DFT results

HSE06 on r2SCAN geometries gives a Zn atom (bonded to 4 O at 1.93 to 2.14 Å) in amorphous In-Ga-Zn oxide (In:Ga:Zn = 4:1:1) (defect-free, quenched sample 1) (remark: such values missed their lab check; a learned potential made the glass) a quadrupole coupling C_Q of ⁶⁷Zn of 25.3 MHz.
r2SCAN-D4//PBE0-D3(BJ) predicts that the gas-phase reaction [In(OEt)3]2 → 2 In(OEt)3 (remark: not checked against measurements) has a dissociation enthalpy at 298 K of 224.9 kJ/mol.
r2SCAN+rVV10 predicts that the reaction Ru(EtCp)(dmpd) → Ru(EtCp)* + dmpd* (Ru(EtCp)(dmpd) = (2,4-dimethylpentadienyl)(ethylcyclopentadienyl)ruthenium) at a full inhibitor layer of pyridine (bound by pyridine → C5H4N* + ½ H2; 4.5 per nm²), less one molecule per cell, on bare TiN(100) (1.78 nm² cell) (remark: not checked against measurements; a structure isn't fully relaxed; from a constrained structure, not a true saddle) has a transition-state energy (relative to the separated reactants) of 6.54 eV and a shift of the transition-state energy by the inhibitor (inhibited less uninhibited surface, each at its best site) of 6.46 eV.
transition-state theory on r2SCAN+rVV10 gives tetraisopropoxohafnium adsorbed on a full inhibitor layer of aniline (bound by aniline → C6H6N* + ½ H2; 2.0 per nm²), less one molecule per cell, on clean W(110) surface (lateral cell area: 1.48 nm²) (remark: not checked against measurements; with estimated vibrations) a Arrhenius activation energy of molecular desorption (250 °C) of 3.46 eV, a log10 of the prefactor of molecular desorption in s⁻¹ (250 °C) of 22.6, a log10 of the rate constant of molecular desorption in s⁻¹ (150 °C) of -18.6, a log10 of the rate constant of molecular desorption in s⁻¹ (250 °C) of -10.7 and a log10 of the rate constant of molecular desorption in s⁻¹ (350 °C) of -5.4.
PBE0-D3(BJ)/SMD//B3LYP-D4 with no outer waters and a literature proton hydration energy gives the aqueous half-reaction [Ce(OH)3(H2O)4]⁺ + e⁻ ⇌ [Ce(OH)3(H2O)3] + H2O (remark: the same calculation in ωB97M-V/SMD missed its lab check; the method's mean absolute error on like measurements is 0.38 V) a standard reduction potential vs SHE of 0.48 V.
PBE0-D3(BJ) on r2SCAN+rVV10 geometries gives the reaction Si-CH3 + HCl → Si-Cl + CH4 of one molecule with one Si-CH3 bond in organosilicate glass (SiCOH) with CH3/Si = 1/3 (Si30C10O55H30 model) (site selected as typical, Si–C distance 1.83 Å, first shell of 3 O and 1 C for the attacked Si, 3 H and 1 Si for the leaving C, Si–C–neighbor angles 109°, 111°, 112°) (remark: the glass is a bond-switching model) a theoretical gap of the cell at Γ (before the molecule comes) of 7.95 eV, a theoretical gap of the cell at Γ (with the molecule beside it, before it reacts) of 7.91 eV, a theoretical gap of the cell at Γ (at the transition state) of 6.57 eV and a theoretical gap of the cell at Γ (in the product) of 7.95 eV.
DFT-r2SCAN predicts that an O atom (bonded to 1 In and 3 Zn at 1.97 to 2.16 Å) in amorphous InZnO_x (In/Zn = 1/3) (undefected host, quenched structure no. 1) (remark: such values missed their lab check; a learned potential made the glass) has a quadrupole coupling C_Q of ¹⁷O of 1.40 MHz and a field-gradient asymmetry η of 0.78.
r2SCAN on r2SCAN+rVV10 geometries gives a surface O atom (bonded to H, and to Si of the adsorbate; accepting an H bond from O, donating an H bond to O; 0.9 Å above the adsorbate-free surface's top heavy atom) beside reacted SiF2 (turned into F2HOSi (with OH from the slab, on Si)) on hydroxylated α-cristobalite SiO2(101) (single silanols, 4.9 OH/nm²) (at a coverage of 0.61/nm²) (remark: other products may be lower) a Bader charge of O (ground state) of -1.48 e and a Bader charge of O (with the core hole, counting its charge) of -0.87 e.
RPBE//rev-vdW-DF2 gives splitting of chemisorbed CNH2 into adsorbed CNH and a hydrogen adatom on Si-terminated NiSi2(111) an activation barrier from the adsorbed reactant of 0.93 eV.
transition-state theory with Eckart tunneling on PW6B95-D3(BJ)//ωB97X-D3(BJ) predicts that the gas-phase reaction Hf(N(CH3)2)4 + cyclo[CH2SiH2CH2SiH2] → Hf(CH2SiH2CH2SiH2N(CH3)2)(N(CH3)2)3 (second reactant: a molecular model of a carbosilane ring of two Si; surface modeled: a low-k organosilicate) (remark: not checked against measurements; another of the model's groups binds in the highest saddle, which may lie too low) has a log10 of the rate constant in cm³ molecule⁻¹ s⁻¹ (100 °C, high-pressure limit) of -20.0, a log10 of the rate constant in cm³ molecule⁻¹ s⁻¹ (200 °C, high-pressure limit) of -19.4, a log10 of the rate constant in cm³ molecule⁻¹ s⁻¹ (300 °C, high-pressure limit) of -18.9 and a log10 of the rate constant in cm³ molecule⁻¹ s⁻¹ (400 °C, high-pressure limit) of -18.5.
PBEsol on r2SCAN geometries predicts that solute W atoms in Nb in Im-3m, No. 229 (remark: the same calculation in r2SCAN missed its lab check on differences between solutes) has an equilibrium activation energy of diffusion by vacancies, from its most stable site of 4.20 eV.
ωB97M-V//PBE0-D3(BJ) predicts that the gas-phase reaction Zr(MeCp)2Me(OMe) + NH3 → Zr(MeCp)2(NH2)(OMe) + CH4 (remark: not checked against measurements) has a reaction enthalpy at 298 K of -88.1 kJ/mol, a Gibbs energy of reaction at 298 K and 1 bar of -85 kJ/mol, a Gibbs energy of reaction at 500 K and 1 bar of -83 kJ/mol and a Gibbs energy of reaction at 700 K and 1 bar of -81 kJ/mol.
PBEsol ΔSCF on r2SCAN+rVV10 geometries gives a surface Ir atom (bonded to O and 9 Ir, and to Si of the adsorbate; 1.1 Å below the adsorbate-free surface's top heavy atom; one of 2 alike) beside reacted trisilylamine (split into H4NSi3 (on Ir and O) and 5 × H (on Ir)) on Ir(111) surface with a 1/4 ML (2×2) oxygen overlayer in fcc hollow sites (at a coverage of 0.98/nm²) (remark: its lab check passed, but had no case like this; other products may be lower) a core-level Ir 4f7/2 binding energy (from the Fermi level, calibrated to one measured line) of 60.72 eV and a core-level Ir 4f7/2 binding-energy shift (relative to the substrate's own line) of -0.09 eV.
DFT-r2SCAN predicts that the silicon–lithium complex (Si_Hf–Li_i) in monoclinic HfO2 (charge -1, C1 symmetry, local vibrational mode: the only one, mainly a stretch of O-Si) (remark: its lab check passed, but had no case like this; may lie within the host's longitudinal optical band) has a harmonic wavenumber of 844 cm-1 and a harmonic wavenumber (³⁰Si in place of ²⁸Si at the defect's Si) of 839 cm-1.
TASK on r2SCAN geometries predicts that R3m-phase InGaZnO4 doped on the In site at Ge/(Ge + In) = 25 at.% (3.1×10²¹ Ge atoms/cm³) (ordered uncharged dopants in a crystal with separate gallium and zinc layers, r2SCAN-optimized lattice of the undoped material, spin-orbit effects ignored) (remark: the same calculation in HSE06 missed its lab check) has a theoretical change in the band gap on doping (between the host-like band edges) of -0.469 eV.
optB88-vdW//rev-vdW-DF2 predicts that the reaction CH2CO* → CH2C* + O* on Mo(111) (remark: the same calculation in rev-vdW-DF2 missed its lab check) has an activation barrier from the adsorbed reactant of 0.50 eV and an energy of the transition state relative to the gas-phase reactant of -2.19 eV.
HSE06 + Boltzmann transport with a constant mean free path gives BaCu6As2 in P4/mmm (r2SCAN structure) (remark: not checked against measurements) a transverse orbital magnetoresistance Δρ/ρ (averaged over three axes, with field times mean free path at 100 T nm) of 0.56 %, a transverse orbital magnetoresistance Δρ/ρ (averaged over three axes, with field times mean free path at 1000 T nm) of 23 %, a longitudinal orbital magnetoresistance Δρ/ρ (averaged over three axes, with field times mean free path at 100 T nm) of 0.095 % and a longitudinal orbital magnetoresistance Δρ/ρ (averaged over three axes, with field times mean free path at 1000 T nm) of 2.4 %.
HISS gives missing oxygen atom in amorphous In-Ga-Zn oxide with In, Ga and Zn in the atomic ratio 3:2:1 (EF at CBM, ½O2 as reference state, 174-atom structure no. 2) (remark: a learned potential made the glass; not checked against measurements; corrected for the glass's own relaxation) a formation energy at the most stable site (charge +2) of 2.39 eV.
RPBE on rescaled r2SCAN geometries gives an extra O atom in amorphous Ta2N (in one cell, at the highest saddle of the easiest endless path, with nearby atoms Ta 1.95, Ta 2.00, Ta 2.00 Å away, without zero-point energy) (remark: not checked against measurements; for H in metallic glasses such barriers are mostly above the measured ones; a learned potential made the glass) an activation energy of permeation (per atom, from triplet O2 gas) of -1.64 eV.
optB88-vdW//rev-vdW-DF2 gives the breakdown of surface-bound SiH2CH3 to adsorbed CH3 and SiH2 fragments on (010)-oriented ScSi (Sc/Si surface termination, unit cell edges c < a < b) (remark: not checked against measurements; the program warned about an electronic state) a reaction energy (each species adsorbed separately) of 0.09 eV.
r2SCAN+rVV10 predicts that the reaction Si-O + H2O → Si-OH + H-O of one molecule with one Si-O bond in HfSiO4 glass (at one 1.65 Å bond picked for a low transition state, with the attacked Si bonded to 4 O, and the leaving O to 1 Si and 2 Hf at angles of 102° and 127° to the bond, with the molecule beside it, before it reacts) (remark: a learned potential made the glass; other bonds change too) has a Bader charge of the attacked Si of 3.24 e, a Bader charge of the leaving O of -1.51 e, a Bader charge of the molecule's O of -1.32 e and a Bader charge of the transferred H of 0.68 e.
PBEsol on rescaled r2SCAN geometries gives an unsupported Ø 1.58 nm nanowire with [111] axial orientation, made of Al in Fm-3m, No. 225 (85 atoms/cell) a density of states at the Fermi level of 0.475 states/(eV atom).
LC-ωPBE-D3(BJ)/SMD//B3LYP-D4 gives H3PO4-assisted hydrolysis of the Si–N bond in the SiCN cluster model Si(NH2)3-NHSi(CH3)3 in aqueous solution (explicit solvation by 3 further H2O, 1 mol dm⁻³ etchant, by an associative mechanism) (remark: this method missed its lab check) a Gibbs energy of the reactant complex relative to the separated reactants (25 °C) of -27.9 kJ/mol, a Gibbs energy of the first transition state relative to the separated reactants (Si-O forms, 25 °C) of -5.0 kJ/mol, a Gibbs energy of the first intermediate relative to the separated reactants (adduct, 25 °C) of -24.1 kJ/mol, a Gibbs energy of the second transition state relative to the separated reactants (2 H transfers, 25 °C) of -13.2 kJ/mol, a Gibbs energy of the second intermediate relative to the separated reactants (adduct, 25 °C) of -80.6 kJ/mol and a Gibbs energy of the third intermediate relative to the separated reactants (adduct, 25 °C) of -66.1 kJ/mol.
DFT-r2SCAN gives an O vacancy holding one H (charge 0; as H on metal; the missing O was bonded to 1 In, 1 Ga and 2 Zn; nearest metals Ga at 1.9 Å, Zn at 2.0 Å, In at 2.2 Å, Zn at 2.7 Å and Ga at 3.5 Å) in low-density a-InGaZnO4 (ρ = 5.53 g/cm³) (remark: not checked against measurements; a learned potential made the glass; it may ionize in a larger cell; this form is never the stable one in HSE06) a standard deviation of the whole ESR pattern from In, Ga and H hyperfine splittings of 674.3 mT, a standard deviation of the whole ESR pattern from In, Ga and H hyperfine splittings (without the nucleus that adds most) of 25.8 mT and a participation ratio of the spin (as a share of a cell of about 170 atoms) of 0.030.